Computed values

crystal & symmetry & case & functional & remark & formation enthalpy [eV/atom] & measured \\
\hline
cotunnite-type calcium fluoride & - & - & r2SCAN & - & -4.2 & CaF2 (cubic, Fm-3m): formation enthalpy -1228 kJ/mol \\
Rb₃TlGa₄Se₄Te₄ & C222 & - & PBEsol & - & -0.7 & - \\
ordered ZnGeAs₀.₅P₁.₅ & C2 & - & SevenNet-l3i5 (machine-learned potential) & - & -0.2 & - \\
AuGa & Pnma & - & PBEsol & - & -0.3 & - \\
tungstenite (tungsten disulfide) & P6₃/mmc & freestanding sheet, 1 layer thick & PET-OMat-S (machine-learned potential) & doubtful: it includes the strain energy of another functional's geometry & -0.8 & - \\
Si₂GeN₄ & P2₁/m & - & PET-OMAD-S (machine-learned potential) & - & -0.9 & - \\
triclinic CaGe₂O₅ & - & - & PBEsol & - & -2.2 & - \\
ordered WS₁.₂₅Se₀.₂₅Te₀.₅ & Cm & - & vdW-DF-cx & doubtful: it includes the strain energy of another functional's geometry & -0.7 & - \\
SbTaSe₄ & Cm & - & LDA & doubtful: it includes the strain energy of another functional's geometry & -0.4 & - \\
SbScSeTe₂ & R3m & freestanding sheet, 1 layer thick & PBE+D3(BJ) & - & -0.7 & - \\
La₄Au₂CuAgAl₁₂ & I4mm & - & PBEsol & - & -0.6 & - \\
Ta₈B₃C & P422 & - & r2SCAN & - & -0.5 & - \\
SrPbHf₂Si₆O₁₈ & P312 & - & SevenNet-0 (machine-learned potential) & - & -2.9 & - \\
Ga₃TeSe₂ & - & freestanding sheet & TPSS & doubtful: it includes the strain energy of another functional's geometry & -0.5 & - \\
Si4GeC3 & P3m1 & - & PET-MAD-S 1.6 (machine-learned potential) & - & 0.0 & - \\
Bi₃SbSn₄O₁₄ & R-3m & - & LAK & doubtful: it includes the strain energy of another functional's geometry & -1.7 & - \\
rock-salt lithium chloride & Fm-3m & - & PBEsol & - & -1.9 & formation enthalpy -408.8 kJ/mol (cubic, 298 K) \\
Pd₃BiSbSe₂ & C2/m & - & PW91 & doubtful: it includes the strain energy of another functional's geometry & -0.4 & - \\
Sr4Ca4SnGe3 & Pm & - & revTPSS & doubtful: it includes the strain energy of another functional's geometry & -0.7 & - \\
ordered Ga₀.₇₅Al₀.₁₂₅In₀.₁₂₅P & Pm & - & RPBE & - & -0.4 & - \\
Al2PAs & Cm & - & PBEsol & - & -0.5 & - \\
CrSiTeS₂ & - & freestanding sheet & PBE & not the ground state & -0.4 & - \\
cobalt ditelluride (CoTe₂) & P-3m1 & freestanding sheet, 1 layer thick & rev-vdW-DF2 & - & -0.1 & - \\
ordered Ga₀.₅Al₀.₅Sb & R3m & - & r2SCAN & doubtful: it includes the strain energy of another functional's geometry & -0.2 & - \\
AlScO₃ & P3m1 & - & PBE+D3(BJ) & - & -3.2 & - \\
Pt8Si3Ge & P4/mmm & - & PET-OMAD-S (machine-learned potential) & - & -0.7 & - \\
IrSn₂ & Fm-3m & - & MACE-MPA-0 (machine-learned potential) & - & -0.3 & - \\
monoclinic HfO2 & P21/c & - & MACE-MPA-0+D3(BJ) (machine-learned potential) & - & -3.8 & formation enthalpy -1144.7 kJ/mol (monoclinic, 298 K) \\
TiSnS2Se2 & Pm & sheet, 1 layer & MACE-MPA-0 (machine-learned potential) & doubtful: it includes the strain energy of another functional's geometry & -0.7 & - \\
NbMo2S6 & Cm & - & optB86b-vdW & doubtful: it includes the strain energy of another functional's geometry & -1.1 & - \\
ordered Sc₀.₅In₀.₅N & I4₁/amd & - & PET-MAD-S 1.6 (machine-learned potential) & - & -1.1 & - \\
SrPbHfTiO6 & I-4 & - & LDA & doubtful: it includes the strain energy of another functional's geometry & -3.1 & - \\